{"compound": "Sc₁₅VRu₈Pt₈", "space_group": "F-43m, No. 216", "system": "spin polarisation off", "method": "r²SCAN", "V/N [Å3/atom]": 16.6}
{"compound": "Ba₄Sb₆O₁₉", "space_group": "I4₁/amd, No. 141", "method": "r²SCAN", "V/N [Å3/atom]": 15.2}
{"compound": "HfMnB₄", "space_group": "Cmmm, No. 65", "method": "r²SCAN", "V/N [Å3/atom]": 8.8}
{"compound": "Al(NH₃)(NH₂)F₂", "space_group": "Pc, No. 7", "method": "r²SCAN+rVV10", "V/N [Å3/atom]": 7.1}
{"compound": "Ca₂Rh₂Sn", "space_group": "P4/mbm, No. 127", "method": "r²SCAN", "V/N [Å3/atom]": 21.5}
{"compound": "LiAlGeSiN4", "space_group": "Pc", "method": "r²SCAN", "V/N [Å3/atom]": 10.2}
{"compound": "MgCdPtO4", "space_group": "Imma", "method": "r²SCAN", "V/N [Å3/atom]": 12.1}
{"compound": "Sc₄Nb₄F₂₇", "space_group": "I4/mmm, No. 139", "method": "r²SCAN", "V/N [Å3/atom]": 15.3}
{"compound": "AgBiCu₁₅Ga₈Al₇Te₃₂", "space_group": "P-4, No. 81", "method": "HSEsol", "V/N [Å3/atom]": 27.3}
{"compound": "CrB-type scandium monosilicide", "method": "r²SCAN", "V/N [Å3/atom]": 18.1}
{"compound": "TiTaB₃", "space_group": "Cmcm, No. 63", "method": "GGA-PBEsol", "V/N [Å3/atom]": 9.5}
{"compound": "LiSr4AgAs2Se2", "space_group": "Pmmn", "method": "HSE", "V/N [Å3/atom]": 27.0}
{"compound": "Ca₃CdTe₄O₁₆", "space_group": "P2, No. 3", "method": "r²SCAN", "V/N [Å3/atom]": 13.7}
{"compound": "YZnAsS", "space_group": "P3m1, No. 156", "method": "HSE", "V/N [Å3/atom]": 22.9}
{"compound": "Ba₄AcIn₂SnO₁₀", "space_group": "P4/mmm, No. 123", "method": "r²SCAN", "V/N [Å3/atom]": 17.0}
{"compound": "Pd₃Sn₂Ge", "space_group": "P2₁/c, No. 14", "method": "r²SCAN", "V/N [Å3/atom]": 18.4}
{"compound": "LiMn₁₁Ge₁₁O₃₃(CO₃)", "space_group": "P1, No. 1", "method": "HSE", "V/N [Å3/atom]": 11.9}
{"compound": "V₃As₂O₉", "space_group": "P4bm, No. 100", "method": "r²SCAN+U", "V/N [Å3/atom]": 12.7}
{"compound": "Ag6AuSc5(SeO4)12", "space_group": "C2/m", "method": "HSEsol", "V/N [Å3/atom]": 15.0}
{"compound": "Ru₇RhGe₁₂", "space_group": "P2₁2₁2, No. 18", "method": "r²SCAN", "V/N [Å3/atom]": 15.2}
{"compound": "LiBiTeI2", "space_group": "P3m1", "method": "r²SCAN+rVV10", "V/N [Å3/atom]": 36.4}
{"compound": "Nb6O", "space_group": "P42/mnm", "method": "r²SCAN", "V/N [Å3/atom]": 16.6}
{"compound": "Ru₃Al₂Si", "space_group": "Cmmm, No. 65", "method": "r²SCAN", "V/N [Å3/atom]": 12.9}
{"compound": "In₂AsP", "space_group": "Pna2₁, No. 33", "method": "r²SCAN", "V/N [Å3/atom]": 27.0}